Computed values

Bi2PbS4 [#166] | HSE06 | theoretical least direct gap 1.34 eV
HfInLiS4 [#91] | r²SCAN+rVV10 | shear modulus 25 GPa | Young's modulus 65 GPa
NbZrLiN3 [#63] | PBEsol | shear modulus 150 GPa | Young's modulus 369 GPa
Fe4Sb2O9 [Pbam], (010) surface | r2SCAN | ionization energy 5.73 eV
Ir3Tl5O14(0001) slab [#166] | r2SCAN | surface energy 1.12 J/m²
Pb2Si15O32 [#1] | r2SCAN | density 2.92 g/cm³ | energy above competing phases 41 meV/atom | cohesive energy 6.25 eV/atom
Be3ZnPo4 [P-43m], (110) surface | r2SCAN | surface energy 0.30 J/m²
CuSb31O48 [#1] | HSE06 | volume 17.9 Å³ per atom